## AuAl2 (Fm-3m), Ar trapped at a vacancy of Al
PBEsol on rescaled r2SCAN geometries results
remark: not checked against measurements
base-10 logarithm of the number of vacancies per host atom needed to bind half of the argon atoms at 100 °C: -34.2
base-10 logarithm of the number of vacancies per host atom needed to bind half of the argon atoms at 400 °C: -19.3
base-10 logarithm of the number of vacancies per host atom needed to bind half of the argon atoms at 800 °C: -12.4

## Ti₂N (dititanium nitride) (P4₂/mnm), one Ar atom captured by the N monovacancy
PBEsol on rescaled r2SCAN geometries results
remark: not checked against measurements
base-10 logarithm of the number of vacancies per host atom needed to bind half of the argon atoms at 100 °C: -18.7
base-10 logarithm of the number of vacancies per host atom needed to bind half of the argon atoms at 400 °C: -10.2
base-10 logarithm of the number of vacancies per host atom needed to bind half of the argon atoms at 800 °C: -6.3

## RuSi (ruthenium monosilicide) (Pm3̄m), one Ar atom captured by the Ru monovacancy
DFT-r2SCAN results
remark: not checked against measurements; the small cell strains the interstitial, raising its energy
base-10 logarithm of the number of vacancies per host atom needed to bind half of the argon atoms at 100 °C: -61.8
base-10 logarithm of the number of vacancies per host atom needed to bind half of the argon atoms at 400 °C: -33.9
base-10 logarithm of the number of vacancies per host atom needed to bind half of the argon atoms at 800 °C: -21.0

## Al₃Ni₂ (P3̄m1), one Ar atom captured by the Ni monovacancy
PBEsol on rescaled r2SCAN geometries results
remark: not checked against measurements
base-10 logarithm of the number of vacancies per host atom needed to bind half of the argon atoms at 100 °C: -17.9
base-10 logarithm of the number of vacancies per host atom needed to bind half of the argon atoms at 400 °C: -10.3
base-10 logarithm of the number of vacancies per host atom needed to bind half of the argon atoms at 800 °C: -6.8